DFT results

With r²SCAN, we obtain for Ce₂CoRu₃ [R3̄m] a formation enthalpy of -0.26 eV per atom.
Calculations on ordered Mg₀.₅Zn₀.₅Zr [Cm] with r²SCAN yield a product of resistivity and electron mean free path along the least favourable axis of 18.1 ×10⁻¹⁶ Ω m².